DFT results

AB-type thermal ALD of Ir on Ir(111) (A = Ir(EtCp)(CO)2, B = HCOOH), doses: 10 Pa for 2 s then 100 Pa for 10 s, with 5 s purges; a mean-field microkinetic model on rev-vdW-DF2 (worse than guessing on published processes) (remark: this model missed its lab check; the precursor already loosens a ligand as it lands; the model has no sink for the precursor's carbon, so any that stays limits growth; by-products leave only because the model's crowding weakens their binding; self-limited growth, with solid C favoured; growth that counts as self-limited may still rise with the dose); net Ir deposition per ALD cycle at 300 °C: 4.1 atoms/nm²; net Ir deposition per ALD cycle at 400 °C: 0.48 atoms/nm²